{"compound": "Pca2_1 ZrO2 (010) slab in vacuum (4 cation layers)", "system": "c-axis polarization, 2 H2O added to each side of the slab, in-plane cell area 27 Å²", "method": "HSE06 on r2SCAN+rVV10 geometries", "remark": "not checked against measurements; the bare film is only metastable; it may have no barrier to the lower form; sensitive to the arrangement of H; only metastable", "change in ionisation energy from the bare film (from the bulk band edge, mean of both faces) [eV]": -0.39}
{"compound": "Pca2_1 Hf0.5Zr0.5O2 (111) slab in vacuum (5 cation layers)", "system": "each surface takes up 4 O as peroxide per 45 Å² cell, polar direction c, Hf and Zr ordered in alternate layers", "method": "one-shot HSE06 on r2SCAN+rVV10 orbitals and geometries", "remark": "not checked against measurements", "change in ionisation energy from the bare film (from the bulk band edge, mean of both faces) [eV]": 0.75}
{"compound": "Pca2_1 HfO2 (011) slab in vacuum (6 cation layers)", "system": "polar axis along c, 3 H2O adsorbed on each surface and 1 H⁺ transferred from the positive to the negative surface per 37 Å² cell", "method": "r2SCAN+rVV10", "remark": "not checked against measurements; the bare film is only metastable; some molecules are loosely bound and turn easily; sensitive to the arrangement of H", "change in ionisation energy from the bare film (from the bulk band edge, mean of both faces) [eV]": -0.08}